First-principles data

Q: What does r2SCAN+rVV10 give for CrZn3P4 (space group P-1)?
A: The E_f is -0.10 eV/atom.

Task: estimate the r2SCAN+U result for La2NiFeO6 (space group P21/c).
Answer: E_f -2.65 eV/atom

Task: estimate the DFT-r2SCAN result for VMnIn2 (space group P4/mmm).
Answer: E_f -0.02 eV/atom

Q: What does r2SCAN+U+rVV10 give for TiAsO3 (space group Fmm2)?
A: The E_f is -2.28 eV/atom.

Task: estimate the DFT-r2SCAN result for LaZr3N5 (space group C2/m).
Answer: E_f -1.80 eV/atom

As measured, NbO2 (I41/a) has a formation enthalpy of -799.3 kJ/mol (298 K).
Q: What does DFT-r2SCAN give for NbO2 (space group P21/c)?
A: The E_f is -2.79 eV/atom.

Q: What does DFT-r2SCAN give for W3Co2Al (space group P2)?
A: The E_f is -0.12 eV/atom.

Q: What does r2SCAN+rVV10 give for GeV2S5 (space group C2)?
A: The E_f is -0.90 eV/atom.

Task: estimate the r2SCAN+rVV10 result for YMo4N5 (space group Pmma).
Answer: E_f -0.91 eV/atom

Task: estimate the r2SCAN+rVV10 result for SbB3O6 (space group C2) (treated as non-magnetic).
Answer: E_f -2.32 eV/atom

Task: estimate the DFT-r2SCAN result for CaBe(CO3)2 (space group Pc).
Answer: E_f -2.22 eV/atom

Task: estimate the r2SCAN+rVV10 result for Ir2WO7 (space group Pmmm).
Answer: E_f -1.19 eV/atom

Task: estimate the r2SCAN+rVV10 result for Rb4Ge3SiTe6 (space group P21).
Answer: E_f -0.52 eV/atom

Q: What does r2SCAN+rVV10 give for PtTe (space group P63/mmc)?
A: The E_f is -0.18 eV/atom.

Task: estimate the r2SCAN+rVV10 result for CuAu2TiSe4 (space group P21/m).
Answer: E_f -0.52 eV/atom

Q: What does DFT-r2SCAN give for BaGe2O4 (space group P21/c)?
A: The E_f is -2.15 eV/atom.